Computed values

crystal; symmetry; theory; result
La2PdPtZn4; Amm2, #38; r²SCAN; states at Fermi level with spin-orbit coupling 0.46 per eV per atom
LaMg10Ag2; Fmmm, #69; r²SCAN; "nearest neighbours (Ag–Ag) 2.85 Å; nearest neighbours (Mg–Mg) 2.85 Å; nearest neighbours (Mg–Ag) 2.86 Å; nearest neighbours (La–Mg) 3.55 Å"